PBEsol on HSE06 bands run on chalcopyrite MgSiP2 (space group I-42d, #122), electrons finished: density of states mass of all valleys at 300 K = 0.34 m_e, effective density of states at 300 K = 0.50 ×10¹⁹ per cm³, modelled Seebeck coefficient at 1e18 per cm3 at 300 K = -310 μV/K, modelled highest power factor at 300 K = 11 μW/(cm K²), electronic permittivity = 7.70, static permittivity = 10.3
PBEsol on HSE06 bands with spin–orbit coupling run on chalcopyrite ZnGeP2, electrons (remark: The power factor isn't converged with the carriers' mesh of wavevectors) finished: density of states mass of all valleys at 300 K = 1.0 m_e, effective density of states at 300 K = 2.5 ×10¹⁹ per cm³, modelled Seebeck coefficient at 1e18 per cm3 at 300 K = -430 μV/K, modelled highest power factor at 300 K = 36 μW/(cm K²), electronic permittivity = 10.3, static permittivity = 12.0
PBEsol on HSE06 bands run on LN-type ZnSnO3, electrons finished: density of states mass of all valleys at 300 K = 0.24 m_e, effective density of states at 300 K = 0.29 ×10¹⁹ per cm³, modelled Seebeck coefficient at 1e18 per cm3 at 300 K = -270 μV/K, modelled highest power factor at 300 K = 3.2 μW/(cm K²), electronic permittivity = 4.20, static permittivity = 17.0
PBEsol on HSE06 bands with spin–orbit coupling run on α-SnSe (space group Pnma), electrons finished: density of states mass of all valleys at 300 K = 0.39 m_e, effective density of states at 300 K = 0.61 ×10¹⁹ per cm³, modelled Seebeck coefficient at 1e18 per cm3 at 300 K = -340 μV/K, modelled highest power factor at 300 K = 13 μW/(cm K²), electronic permittivity = 15.5, static permittivity = 31.3
PBEsol on HSE06 bands run on 2H-MoSe2 (space group P63/mmc), holes finished: density of states mass of all valleys at 300 K = 0.87 m_e, effective density of states at 300 K = 2.0 ×10¹⁹ per cm³, modelled Seebeck coefficient at 1e18 per cm3 at 300 K = 430 μV/K, modelled highest power factor at 300 K = 20 μW/(cm K²), electronic permittivity = 11.8, static permittivity = 12.2
PBEsol on HSE06 bands with spin–orbit coupling run on Zn8TeSe7 (space group F-43m), holes finished: density of states mass of all valleys at 300 K = 0.92 m_e, effective density of states at 300 K = 2.2 ×10¹⁹ per cm³, modelled Seebeck coefficient at 1e18 per cm3 at 300 K = 440 μV/K, modelled highest power factor at 300 K = 9.2 μW/(cm K²), electronic permittivity = 6.40, static permittivity = 9.5
PBEsol on HSE06 bands with spin–orbit coupling run on ferroelectric LiNbO3 (space group R3c, #161), holes (remark: The power factor isn't converged with the carriers' mesh of wavevectors; At their thermal speed the carriers would travel less than 0.5 nm between collisions, so transport in bands, which the calculation assumes, doesn't hold) finished: density of states mass of all valleys at 300 K = 5.2 m_e, effective density of states at 300 K = 30 ×10¹⁹ per cm³, modelled Seebeck coefficient at 1e18 per cm3 at 300 K = 670 μV/K, modelled highest power factor at 300 K = 6.3 μW/(cm K²), electronic permittivity = 4.60, static permittivity = 33.4
PBEsol on HSE06 bands with spin–orbit coupling run on Zn4SeS3 (space group P-43m), holes finished: density of states mass of all valleys at 300 K = 1.2 m_e, effective density of states at 300 K = 3.4 ×10¹⁹ per cm³, modelled Seebeck coefficient at 1e18 per cm3 at 300 K = 480 μV/K, modelled highest power factor at 300 K = 8.9 μW/(cm K²), electronic permittivity = 5.40, static permittivity = 8.6
PBEsol on HSE06 bands with spin–orbit coupling run on ferroelectric orthorhombic ZrO2, electrons finished: density of states mass of all valleys at 300 K = 6.4 m_e, effective density of states at 300 K = 41 ×10¹⁹ per cm³, modelled Seebeck coefficient at 1e18 per cm3 at 300 K = -670 μV/K, modelled highest power factor at 300 K = 8.5 μW/(cm K²), electronic permittivity = 4.80, static permittivity = 26.4
PBEsol on HSE06 bands run on ecandrewsite (ZnTiO3), electrons (remark: At their thermal speed the carriers would travel less than 0.5 nm between collisions, so transport in bands, which the calculation assumes, doesn't hold) finished: density of states mass of all valleys at 300 K = 13 m_e, effective density of states at 300 K = 120 ×10¹⁹ per cm³, modelled Seebeck coefficient at 1e18 per cm3 at 300 K = -750 μV/K, modelled highest power factor at 300 K = 12 μW/(cm K²), electronic permittivity = 4.90, static permittivity = 25.9
PBEsol on HSE06 bands run on GaAl3P4 (space group P-43m, #215), electrons finished: density of states mass of all valleys at 300 K = 1.1 m_e, effective density of states at 300 K = 2.9 ×10¹⁹ per cm³, modelled Seebeck coefficient at 1e18 per cm3 at 300 K = -440 μV/K, modelled highest power factor at 300 K = 30 μW/(cm K²), electronic permittivity = 7.80, static permittivity = 10.0
PBEsol on HSE06 bands with spin–orbit coupling run on normal spinel MgAl2O4, holes finished: density of states mass of all valleys at 300 K = 15 m_e, effective density of states at 300 K = 140 ×10¹⁹ per cm³, modelled Seebeck coefficient at 1e18 per cm3 at 300 K = 760 μV/K, modelled highest power factor at 300 K = 14 μW/(cm K²), electronic permittivity = 2.80, static permittivity = 7.7
PBEsol on HSE06 bands with spin–orbit coupling run on beta-InSe, holes finished: density of states mass of all valleys at 300 K = 0.65 m_e, effective density of states at 300 K = 1.3 ×10¹⁹ per cm³, modelled Seebeck coefficient at 1e18 per cm3 at 300 K = 400 μV/K, modelled highest power factor at 300 K = 8.3 μW/(cm K²), electronic permittivity = 6.80, static permittivity = 9.3
PBEsol on HSE06 bands run on Al8SbAs7 (space group F-43m, #216), electrons finished: density of states mass of all valleys at 300 K = 0.26 m_e, effective density of states at 300 K = 0.33 ×10¹⁹ per cm³, modelled Seebeck coefficient at 1e18 per cm3 at 300 K = -260 μV/K, modelled highest power factor at 300 K = 9.8 μW/(cm K²), electronic permittivity = 8.70, static permittivity = 10.6